We ran r2SCAN with HSE06 band edges on a Ni dopant on a Sn site in černýite (CCdTS) and found that its transition level ε(+2/0) measured from the VBM is 0.34 eV, its transition level ε(+2/0) measured down from the CBM is 0.72 eV, its transition level ε(0/-1) measured from the VBM is 0.39 eV and its transition level ε(0/-1) measured down from the CBM is 0.67 eV.